First-principles data

When La4Pt (P2/m) is calculated with r²SCAN, the density of states within about 0.2 eV of the Fermi level is 1.258 states/eV per atom, the shear modulus (Hill average) is 10.81 GPa, the Young's modulus (Hill average) is 28.55 GPa, the Poisson's ratio (Hill average) is 0.320, the longitudinal speed of sound in a polycrystal is 2.427 km/s and the transverse speed of sound in a polycrystal is 1.248 km/s.

We ran MS-PBEl on Cd3PbSe4 (Pmmm) and found that its volume is 24.9 Å³/atom.

We ran r²SCAN on Al3BPAsSb2 (Amm2) (remark: without LO-TO splitting) and found that its highest zone-center phonon is 550 cm-1.

We ran SevenNet-0 (machine-learned potential) on MgGaAlSeSTe2 (P1) and found that its formation energy is -0.76 eV/atom.

Experimentally, AlSb (F-43m) has a formation enthalpy of -50.2 kJ/mol. When aluminium antimonide (Pa-3) is calculated with MS1, the formation energy is -0.10 eV/atom.

When SnGeS4 (Cmmm) is calculated with HSE06, the volume is 21.7 Å³/atom.

We ran PET-OMat-S+D3(BJ) (machine-learned potential) on K2HgBrCl3 (Cm) and found that its shear modulus (Hill average) is 6.34 GPa, its Young's modulus (Hill average) is 16.32 GPa, its highest zone-centre vibration of the computed cell is 232.9 cm⁻¹, its Poisson's ratio (Hill average) is 0.287, its longitudinal speed of sound in a polycrystal is 2.373 km/s and its transverse speed of sound in a polycrystal is 1.297 km/s.

We ran PET-OMat-S (machine-learned potential) on HfTiMoZn (F-43m) and found that its lowest optical phonon at the zone centre (negative if imaginary) is 149.2 cm⁻¹.

When Be2Hg2Zn3Te7 (R3m) is calculated with PET-OMat-S (machine-learned potential), the elastic constant C44 is 15.70 GPa, the Poisson's ratio (Hill average) is 0.309, the longitudinal speed of sound in a polycrystal is 3.319 km/s, the transverse speed of sound in a polycrystal is 1.746 km/s and the elastic Debye temperature is 188.2 K.

When SrPbSe2 (C2/m) (keeping the SrSnSe2 lattice) is calculated with r2SCAN0, the calculated band gap is 2.18 eV.

We ran PET-OMAD-S (machine-learned potential) on Ba2NCl (R-3m) and found that its bulk modulus is 40 GPa.

We ran PBEsol on GaAl3N4 (C2/m) (at 12 GPa) and found that its volume is 8.2 Å³/atom.